Computed values

Calculations on Ni4Ge3P9 (R-3) with r²SCAN yield a bulk elastic modulus of 127 GPa.

With r²SCAN, we obtain for the (011) surface plane of Cu27Se16 (Pmm2) (remark: perhaps lowered by a distortion) a surface energy of 0.44 J/m².

Calculations on Mn8Sb15AsO33 (Pm) with r2SCAN+U yield a crystallographic density Dx of 5.17 g cm⁻³ and an energy relative to the most stable decomposition products of 31 meV per atom.

Calculations on the (100) surface plane of Ta4BeSi3As4 (P-42m) (slab: large) with r²SCAN yield a ΔE_F* (r2SCAN) of -1.91 eV.

Calculations on Ta4C3N (I4/mmm) with r²SCAN yield a V/N of 11.0 Å³/atom.

Calculations on the (010) surface plane of Mg2CdTeSe2 (Cmc21) with r2SCAN+rVV10 yield a surface energy of 0.50 J/m².

With HSE, we obtain for Cd4B6O13 (I-43m) a calculated direct band gap of 4.32 eV and a calculated band gap with SOC of 4.19 eV.

Calculations on Li2SrSiO4 (lithium strontium orthosilicate) (Ama2) with r²SCAN yield a V/N of 11.4 Å³/atom.